DFT results

Crystal & Symmetry & Theory & Result \\
\hline
K2HgSnS4 & I-42m & r²SCAN+rVV10 & bulk modulus 29 GPa \\
Cu4In & No. 74 & r2SCAN & total magnetic moment per atom 0.0 μB/atom \\